## hexagonal CaHgPb (P6_3mc)
r²SCAN results
D_calc: 8.87 g/cm3
energy relative to competing phases: -8 meV atom⁻¹
cohesive energy per atom: 2.31 eV per atom
D(E_F): 0.17 per eV per atom